Simulation summary

formula & space group & system & theory & remark & result \\
\hline
AlCa3Cd2 & P4/mmm & - & r²SCAN+SOC & - & average DOS within approximately ±0.4 eV of the Fermi level 0.531 states/eV per atom \\
CaGeLa2O & P4/mmm & - & optB88-vdW & doubtful: it includes the strain energy of another functional's geometry & ΔHf -1.54 eV per atom \\
CsRbScInO4 & P2/m & - & SevenNet-0 (machine-learned potential) & - & bulk modulus B0 87 GPa \\
AuGaLiSc & F-43m & - & PET-OMat-S (machine-learned potential) & - & GH 44.17 GPa; modulus of elasticity (Hill average) 113.8 GPa; second-order elastic constant C11 118.1 GPa; second-order elastic constant C12 75.13 GPa; second-order elastic constant C44 71.23 GPa; Poisson's ratio (Voigt–Reuss–Hill average) 0.288 \\
AgGa2LiS4 & I-42m & - & WC & without LO-TO splitting & ω_max(Γ) 411 1/cm \\
Al3CoGe2Sc3 & P-62m & +1.5% biaxial strain in the (10-10) plane, other dimensions held & DFT-LDA & - & average DOS within approximately ±0.2 eV of the Fermi level 0.329 states/eV per atom; E(ε) − E(0) 6.254 meV atom⁻¹; mean biaxial stress (tension positive) 4.007 GPa \\
C3PbSi3Sn & Pm & - & HSE12s & - & bulk modulus B0 61 GPa \\
S2Se2Te2Ti3 & P3m1 & - & rVV10 & without LO-TO splitting & ω_max(Γ) 333 1/cm \\